First-principles data

transition-state theory on HSE06-D3(BJ)//r²SCAN+rVV10 predicts that the reaction Si-H* + TaCl5 → Si-TaCl4* + HCl (ligand exchange on a hydrogen-ended surface) on H/Si(100)-(2×1) with one H at each end of every dimer (1.18 nm² supercell) (remark: not checked against measurements) has a log10 of the reaction rate per free site (s⁻¹) from the gas phase at 1 Torr and 200 °C of -2.1, a log10 of the reaction rate per free site (s⁻¹) from the gas phase at 1 Torr and 300 °C of -1.6, a log10 of the reaction rate per free site (s⁻¹) from the gas phase at 1 Torr and 400 °C of -1.1, a log10(k_f/s⁻¹) at 100 °C starting from the adsorbed pre-reaction complex of -3.5, a log10(k_f/s⁻¹) at 200 °C starting from the adsorbed pre-reaction complex of 0.0 and a log10(k_f/s⁻¹) at 300 °C starting from the adsorbed pre-reaction complex of 2.3.